Computed values

According to GGA-PBEsol, tetragonal WPtAu in I4mm (remark: without LO-TO splitting) has a highest-frequency Γ mode without LO–TO splitting of 183 cm^-1.

According to HSE06 hybrid DFT, CaCrOTe in Pmn21 has a N(E) within ~0.4 eV of EF of 0.123 states/eV per atom, a spin polarization P close to the Fermi level of 25.38 % and a maximum site-projected spin moment of 3.220 μ_B.